r2SCAN-D4/SMD//B3LYP-D4 with no outer waters run on the aqueous equilibrium [Ni(NO3)(H2O)5]⁺ + NO3⁻ ⇌ [Ni(NO3)2(H2O)4] + H2O, ligand, in any protonation state: nitrate (remark: the same calculation in ωB97M-V/SMD missed its lab check; the method's mean absolute error on like measurements is 8.8 log units) finished: log10 of the binding constant at 25 °C = 0.9
PBE0-D3(BJ)/SMD//B3LYP-D4 with no outer waters run on F⁻ coordination to aqueous [VO(H2O)5]²⁺ forming [VOF(H2O)4]⁺ and releasing H2O (remark: the same calculation in ωB97M-V/SMD missed its lab check; the method's mean absolute error on like measurements is 8.8 log units) finished: log10 of the binding constant at 25 °C = 22.3